Computed values

Task: estimate the DFT (r2SCAN) result for tetragonal ZrHfSc [I4mm].
Answer: intensity reflection coefficient at 450 nm 50 %, intensity reflection coefficient at 550 nm 49 %, intensity reflection coefficient at 633 nm 54 % and intensity reflection coefficient at 650 nm 55 %

Q: What does DFT (r2SCAN) give for monoclinic Mg$_2$SrSi$_2$ [P2$_1$/m]?
A: The intensity reflection coefficient at 450 nm is 52 %, the intensity reflection coefficient at 550 nm is 47 %, the intensity reflection coefficient at 633 nm is 44 % and the intensity reflection coefficient at 650 nm is 43 %.

Task: estimate the DFT (r2SCAN) result for orthorhombic Ir$_2$Rh$_3$Y$_2$B$_4$ [Fmmm].
Answer: intensity reflection coefficient at 450 nm 48 %, intensity reflection coefficient at 550 nm 51 %, intensity reflection coefficient at 633 nm 53 % and intensity reflection coefficient at 650 nm 53 %

Task: estimate the DFT (r2SCAN) result for monoclinic Sn$_2$Mg$_3$La$_2$ [C2/m].
Answer: intensity reflection coefficient at 450 nm 52 %, intensity reflection coefficient at 550 nm 53 %, intensity reflection coefficient at 633 nm 54 % and intensity reflection coefficient at 650 nm 54 %

Task: estimate the DFT (r2SCAN) result for TaNi3Pd2 [Cmmm].
Answer: intensity reflection coefficient at 450 nm 62 %, intensity reflection coefficient at 550 nm 60 %, intensity reflection coefficient at 633 nm 62 % and intensity reflection coefficient at 650 nm 64 %

Q: What does DFT (r2SCAN) give for rhombohedral SnGa$_2$Au$_4$Sr [R$\bar{3}$m]?
A: The intensity reflection coefficient at 450 nm is 79 %, the intensity reflection coefficient at 550 nm is 73 %, the intensity reflection coefficient at 633 nm is 73 % and the intensity reflection coefficient at 650 nm is 73 %.

Q: What does DFT (r2SCAN) give for tetragonal HgLi$_4$ [I4/m]?
A: The intensity reflection coefficient at 450 nm is 64 %, the intensity reflection coefficient at 550 nm is 82 %, the intensity reflection coefficient at 633 nm is 84 % and the intensity reflection coefficient at 650 nm is 84 %.

Q: What does DFT (r2SCAN) give for tetragonal Zn$_5$HfMg$_4$ [P4/mmm]?
A: The intensity reflection coefficient at 450 nm is 70 %, the intensity reflection coefficient at 550 nm is 73 %, the intensity reflection coefficient at 633 nm is 74 % and the intensity reflection coefficient at 650 nm is 75 %.

Q: What does DFT (r2SCAN) give for triclinic Ga$_4$Ag$_3$ [P$\bar{1}$]?
A: The intensity reflection coefficient at 450 nm is 77 %, the intensity reflection coefficient at 550 nm is 76 %, the intensity reflection coefficient at 633 nm is 76 % and the intensity reflection coefficient at 650 nm is 76 %.

Q: What does DFT (r2SCAN) give for orthorhombic IrTi$_6$C$_4$ [Cmcm]?
A: The intensity reflection coefficient at 450 nm is 49 %, the intensity reflection coefficient at 550 nm is 50 %, the intensity reflection coefficient at 633 nm is 48 % and the intensity reflection coefficient at 650 nm is 49 %.

Q: What does DFT (r2SCAN) give for tetragonal Zn$_4$Sc [I4/mmm]?
A: The intensity reflection coefficient at 450 nm is 49 %, the intensity reflection coefficient at 550 nm is 48 %, the intensity reflection coefficient at 633 nm is 57 % and the intensity reflection coefficient at 650 nm is 59 %.

Q: What does DFT (r2SCAN) give for Zr8C3As2N3 [P-3m1]?
A: The intensity reflection coefficient at 450 nm is 38 %, the intensity reflection coefficient at 550 nm is 50 %, the intensity reflection coefficient at 633 nm is 60 % and the intensity reflection coefficient at 650 nm is 61 %.

Task: estimate the r²SCAN+rVV10 result for Nb2NiSe2S4 [C2/m].
Answer: intensity reflection coefficient at 450 nm 35 %, intensity reflection coefficient at 550 nm 34 %, intensity reflection coefficient at 633 nm 36 % and intensity reflection coefficient at 650 nm 36 %

Q: What does DFT (r2SCAN) give for orthorhombic Al$_2$RuSc$_5$ [Pbam]?
A: The intensity reflection coefficient at 450 nm is 50 %, the intensity reflection coefficient at 550 nm is 51 %, the intensity reflection coefficient at 633 nm is 55 % and the intensity reflection coefficient at 650 nm is 55 %.

Task: estimate the DFT (r2SCAN) result for tetragonal ZnBe$_4$Pt$_5$ [P4/mmm].
Answer: intensity reflection coefficient at 450 nm 50 %, intensity reflection coefficient at 550 nm 58 %, intensity reflection coefficient at 633 nm 61 % and intensity reflection coefficient at 650 nm 61 %

Q: What does DFT (r2SCAN) give for hexagonal Ga$_3$CuLa$_3$Ge$_2$ [P$\bar{6}$2m]?
A: The intensity reflection coefficient at 450 nm is 55 %, the intensity reflection coefficient at 550 nm is 62 %, the intensity reflection coefficient at 633 nm is 59 % and the intensity reflection coefficient at 650 nm is 57 %.

Task: estimate the DFT (r2SCAN) result for RhPd5In2 [Pbam].
Answer: intensity reflection coefficient at 450 nm 58 %, intensity reflection coefficient at 550 nm 66 %, intensity reflection coefficient at 633 nm 67 % and intensity reflection coefficient at 650 nm 67 %

Q: What does DFT (r2SCAN) give for HfVSi [P4/nmm]?
A: The intensity reflection coefficient at 450 nm is 54 %, the intensity reflection coefficient at 550 nm is 56 %, the intensity reflection coefficient at 633 nm is 56 % and the intensity reflection coefficient at 650 nm is 57 %.

Q: What does DFT (r2SCAN) give for tetragonal Ir$_3$Ta$_2$Mg [P4/mmm]?
A: The intensity reflection coefficient at 450 nm is 55 %, the intensity reflection coefficient at 550 nm is 51 %, the intensity reflection coefficient at 633 nm is 51 % and the intensity reflection coefficient at 650 nm is 52 %.

Task: estimate the DFT (r2SCAN) result for orthorhombic Ga$_4$Pd$_4$La$_3$ [Immm].
Answer: intensity reflection coefficient at 450 nm 51 %, intensity reflection coefficient at 550 nm 52 %, intensity reflection coefficient at 633 nm 54 % and intensity reflection coefficient at 650 nm 55 %

Q: What does DFT (r2SCAN) give for hexagonal AgCu$_3$ [P6$_3$/mmc]?
A: The intensity reflection coefficient at 450 nm is 60 %, the intensity reflection coefficient at 550 nm is 68 %, the intensity reflection coefficient at 633 nm is 69 % and the intensity reflection coefficient at 650 nm is 70 %.

Q: What does r²SCAN+rVV10 give for tetragonal Sc$_2$K$_2$Sb$_2$O [I4/mmm]?
A: The intensity reflection coefficient at 450 nm is 35 %, the intensity reflection coefficient at 550 nm is 27 %, the intensity reflection coefficient at 633 nm is 29 % and the intensity reflection coefficient at 650 nm is 29 %.

Q: What does DFT (r2SCAN) give for LaMg6Ag [R-3m]?
A: The intensity reflection coefficient at 450 nm is 67 %, the intensity reflection coefficient at 550 nm is 77 %, the intensity reflection coefficient at 633 nm is 75 % and the intensity reflection coefficient at 650 nm is 74 %.

Task: estimate the r²SCAN+rVV10 result for tetragonal NiBa$_2$SbN [P4/mmm].
Answer: intensity reflection coefficient at 450 nm 35 %, intensity reflection coefficient at 550 nm 38 %, intensity reflection coefficient at 633 nm 43 % and intensity reflection coefficient at 650 nm 44 %

Task: estimate the r²SCAN+rVV10 result for La5ScSe6 [C2/m].
Answer: intensity reflection coefficient at 450 nm 14 %, intensity reflection coefficient at 550 nm 22 %, intensity reflection coefficient at 633 nm 40 % and intensity reflection coefficient at 650 nm 47 %

Q: What does DFT (r2SCAN) give for tetragonal SnAgMg$_{14}$ [P4/mmm]?
A: The intensity reflection coefficient at 450 nm is 86 %, the intensity reflection coefficient at 550 nm is 87 %, the intensity reflection coefficient at 633 nm is 87 % and the intensity reflection coefficient at 650 nm is 87 %.

Task: estimate the DFT (r2SCAN) result for tetragonal Al$_4$PdSr$_2$Si$_3$ [P$\bar{4}$m2].
Answer: intensity reflection coefficient at 450 nm 56 %, intensity reflection coefficient at 550 nm 49 %, intensity reflection coefficient at 633 nm 53 % and intensity reflection coefficient at 650 nm 53 %

Task: estimate the DFT (r2SCAN) result for CeB2C [R-3m].
Answer: intensity reflection coefficient at 450 nm 44 %, intensity reflection coefficient at 550 nm 48 %, intensity reflection coefficient at 633 nm 45 % and intensity reflection coefficient at 650 nm 46 %

Q: What does DFT (r2SCAN) give for trigonal SnGaSr [P3m1]?
A: The intensity reflection coefficient at 450 nm is 42 %, the intensity reflection coefficient at 550 nm is 46 %, the intensity reflection coefficient at 633 nm is 51 % and the intensity reflection coefficient at 650 nm is 51 %.

Q: What does DFT (r2SCAN) give for orthorhombic CuCoTi [Cmcm]?
A: The intensity reflection coefficient at 450 nm is 58 %, the intensity reflection coefficient at 550 nm is 61 %, the intensity reflection coefficient at 633 nm is 59 % and the intensity reflection coefficient at 650 nm is 59 %.

Q: What does DFT (r2SCAN) give for Hf2Ta2Ru [I4/mmm]?
A: The intensity reflection coefficient at 450 nm is 52 %, the intensity reflection coefficient at 550 nm is 54 %, the intensity reflection coefficient at 633 nm is 52 % and the intensity reflection coefficient at 650 nm is 52 %.

Task: estimate the DFT (r2SCAN) result for cubic RhNi$_4$Zr [F$\bar{4}$3m].
Answer: intensity reflection coefficient at 450 nm 55 %, intensity reflection coefficient at 550 nm 62 %, intensity reflection coefficient at 633 nm 59 % and intensity reflection coefficient at 650 nm 60 %